{"formula": "InGa₄As₂Sb₃", "sg": "#160", "case": "ε_[0001] = +1.5%, uniaxial", "xc": "HSE06 hybrid DFT", "mean atomic volume [Å^3/atom]": 27.9}
{"formula": "ordered TaIn₀.₅Al₀.₅", "sg": "#119", "xc": "MACE-MPA-0 (machine-learned potential)", "formation energy [eV per atom]": 0.08}
{"formula": "La-Cu-Au compound La₂CuAu", "sg": "#38", "xc": "HSE06 hybrid DFT", "calculated E_gap [eV]": 0.00}
{"formula": "barium strontium tin oxide (BaSr₂SnO)", "sg": "#123", "xc": "MS0", "mean atomic volume [Å^3/atom]": 29.4}
{"formula": "magnesium zinc oxide (Mg₄Zn₃O₇)", "sg": "#139", "xc": "rigid-ion Morse (force field)", "VRH shear modulus G [GPa]": 105.6, "VRH Young's modulus [GPa]": 264.2, "single-crystal elastic constant C11 [GPa]": 320.2, "single-crystal elastic constant C12 [GPa]": 95.23, "single-crystal elastic constant C13 [GPa]": 112.2, "single-crystal elastic constant C33 [GPa]": 308.9}
{"formula": "ordered GeSe₀.₅Te₀.₅", "sg": "#122", "xc": "r2SCAN meta-GGA", "remark": "without LO-TO splitting", "highest-frequency Γ mode without LO–TO splitting [cm-1]": 170}
{"formula": "Ag₂CdGeSe₂Te₂", "sg": "#5", "case": "ε_[010] = -1%, uniaxial", "xc": "M06-SX", "calculated smallest valence-to-conduction band gap at the same k-point [eV]": 0.849}
{"formula": "defect stannite ZnGa₂Se₄", "xc": "r2SCAN+rVV10", "mean atomic volume [Å^3/atom]": 23.6}